When Al2GaAs3 in Imm2, No. 44 (uniaxial ε_[100] = -3.6%, ε⊥ = 0) is calculated with MACE-MPA-0 (machine-learned potential), the strain energy is 13.45 meV/atom and the uniaxial stress (tension positive) is -5.189 GPa. We ran PET-OMat-S (machine-learned potential) on ordered Cd0.25Zn0.75S0.75Se0.25 in R3m, No. 160 (-1.5% [0001] uniaxial strain) and found that its strain energy is 1.510 meV/atom and its uniaxial stress (tension positive) is -1.415 GPa. We ran PET-OMat-S (machine-learned potential) on LuAuGe in P63mc (+1.5% uniaxial strain along [11-20]) and found that its strain energy is 1.380 meV/atom and its uniaxial stress (tension positive) is 1.463 GPa. We ran PET-OMAD-S (machine-learned potential) on CdZnAsI in R3m (-1% biaxial strain in the (0001) plane) and found that its strain energy is 1.885 meV/atom and its mean biaxial stress (tension positive) is -1.031 GPa.